DFT results

Within DFT-PBEsol, tetragonal HfSb (P4/nmm) is found to have a density of states within about 0.2 eV of the Fermi level of 0.567 states/eV per atom, a mean Fermi velocity of 5.167 10⁵ m/s and an energy relative to the P63/mmc structure of -35.83 meV/atom.
Y4PdNi2Zn (R-3m) was studied in r2SCAN+rVV10, where its density of states within about 0.2 eV of the Fermi level equals 0.683 states/eV per atom.
Within PET-OMat-S (machine-learned potential), monoclinic MgZnO2 (Cm) (-0.8% biaxial strain in the (001) plane) is found to have a volume of 12.2 Å³ per atom.
Pb2Cd2SSe3 (Cm) was studied in DFT-PBEsol, where its hole mass (harmonic mean over directions) equals 0.424 m_e.